EtNH2 adsorbed on bare Cu(111), associative (non-dissociative) adsorption at 1.14 nm⁻² by r²SCAN+rVV10 => shortest bond from adsorbate N to surface Cu 2.09 Å, largest C-N bond length change, adsorbed minus free molecule 0.020 Å